At the DFT (r2SCAN) level, an O atom (bonded to 3 In and 1 Ga; to 3 In without the defect; 3.89 Å from the defect) at an O vacancy (charge 0; the missing O was bonded to 1 In, 1 Ga and 2 Zn; nearest metals In at 1.9 Å, Zn at 2.0 Å, Zn at 2.2 Å, Ga at 2.3 Å and Zn at 3.6 Å) in a-InGaZnO$_4$ at a low density of 5.53 g/cm³ (remark: not checked against measurements; a learned potential made the glass; with the core hole its sign may differ) shows an initial-state O 1s core-level shift (CLS) from the mean O binding energy in the defect-free film of 0.19 eV and an O 1s BE shift (initial state only, same atom, defective minus pristine) of 0.29 eV.